{"formula": "Ti4PN2S", "sg": "P-6m2", "xc": "PBEsol", "elastic constant C33 [GPa]": 380.6, "elastic constant C44 [GPa]": 177.2, "Poisson's ratio (Hill average)": 0.227, "longitudinal speed of sound in a polycrystal [km/s]": 8.879, "transverse speed of sound in a polycrystal [km/s]": 5.280, "elastic Debye temperature [K]": 764.7}
{"formula": "CsAcTeSe", "sg": "R3m", "case": "+0.5% uniaxial strain along [11-20]", "xc": "PBEsol", "remark": "without LO-TO splitting", "highest zone-center phonon [cm⁻¹]": 130}
{"formula": "tetragonal AlGa2Sb3", "sg": "I-4m2", "case": "+3.6% strain applied along the [100] axis", "xc": "OFR2", "calculated band gap [eV]": 0.4}
{"formula": "trigonal GaMoHfC", "sg": "P-3m1", "xc": "PBEsol", "remark": "without LO-TO splitting", "highest zone-center phonon [cm⁻¹]": 633}
{"formula": "tetragonal CdZnPbBeS4", "sg": "I-4", "xc": "vdW-DF3-opt1", "volume [Å³ per atom]": 21}
{"formula": "monoclinic ordered La2GaSi2.5Ge0.5", "sg": "C2", "xc": "HSE06", "formation energy [eV per atom]": -0.8}
{"formula": "triclinic PbCdMgSiPAs3", "sg": "P1", "xc": "HSE06", "remark": "doubtful: it includes the strain energy of another functional's geometry", "energy of mixing from Mg2PbSiPAs3 and Cd2PbSiPAs3 in the P1 structure [meV/atom]": -0.202}
{"formula": "orthorhombic AgNaS", "sg": "Cmme", "xc": "r2SCAN", "electron effective mass [electron masses]": 0.44}